We ran r2SCAN+rVV10 on the sodium interstitial in alpha-GeSe (Pnma) (remark: this charge state isn't settled) and found that its minimum Na–Se interatomic distance in charge state +1 is 2.61 angstrom.
We ran HSE on arsenic-site sodium in monoclinic As2Se3 (C2/m) (4i Wyckoff site, 3 Se neighbours, mean distance 2.47 Å) and found that its minimum Na–Se interatomic distance in charge state 0 is 2.89 angstrom, its sodium displacement from the lattice site in the 0 charge state is 0.64 angstrom, its minimum Na–Se interatomic distance in charge state -2 is 2.89 angstrom and its sodium displacement from the lattice site in the -2 charge state is 0.64 angstrom.